[ωB97M-V//ωB97X-D3(BJ)] gas-phase dissociative electron attachment e⁻ + CH2C≡CH → CHCCH + H⁻, parent molecule: propargyl radical (remark: not checked against measurements): thermodynamic threshold energy at 0 K = 3.31 eV
[rev-vdW-DF2//r2SCAN+rVV10] amorphous SiO2 with 4.1 OH per nm², inhibitor layer of FC6H4NH2 (bound by FC6H4NH2 + OH* → C6H5NF* + H2O), 1.45 nm² cell (remark: r2SCAN+rVV10 missed its lab check on layers' densities and losses; one patch of a glass that a learned potential made; the full layer is unfavourable at 200 °C and 100 Pa; the slab has a lower form; this layer may not form): saturation density of molecules, until sites are exhausted or further molecules bind over 0.6 eV more weakly than the first = 3.4 molecules per nm²
[HSE06] monoclinic ZrO2 (P21/c), interstitial N, charge +2, spin 1/2, about C1 symmetry, nucleus: N with 2 O at 1.35 to 1.36 Å and 3 Zr at 2.41 to 2.93 Å, part of the defect and with the most spin: integrated p spin density inside the atomic PAW sphere = 0.497 electrons
[transition-state theory on r2SCAN+rVV10] amorphous HfO2 film surface with an areal OH density of 6.7/nm², reaction HfCl4 → HfCl3* + Cl* at a full inhibitor layer of butanethiol (bound by BuSH + OH* → C4H9S* + H2O; 3.3 per nm²), less one molecule per cell,, A = 1.19 nm², P = 10 Pa (remark: not checked against measurements; one patch of a glass that a learned potential made; the product can fall back, so it assumes a further step that takes 1 s; with estimated vibrations): log10(net TOF / s⁻¹) at 150 °C, without competing reactions = -6.4, log10(net TOF / s⁻¹) at 250 °C, without competing reactions = -5.2, log10(net TOF / s⁻¹) at 350 °C, without competing reactions = -4.5